First-principles data

rev-vdW-DF2 predicts that adsorbed MoCl4 on Mo(321) (remark: some starts fell apart, so it may be short-lived) has a shortest bond between an Mo atom of the adsorbate and an Mo atom of the surface of 2.44 Å, a shortest Cl–Mo bond length between adsorbate and surface of 2.49 Å and a longest Mo-Cl bond length in the adsorbate of 2.60 Å.
rev-vdW-DF2 predicts that MoN(PF3)2 adsorbed on Mo/N-terminated β-Mo2N(001) has a shortest bond between an Mo atom of the adsorbate and an Mo atom of the surface of 2.57 Å, a shortest F–Mo bond length between adsorbate and surface of 2.25 Å, a shortest P–Mo bond length between adsorbate and surface of 2.84 Å, a shortest N–Mo bond length between adsorbate and surface of 1.95 Å, a longest Mo-P bond length in the adsorbate of 2.30 Å and a longest F-P bond length in the adsorbate of 1.78 Å.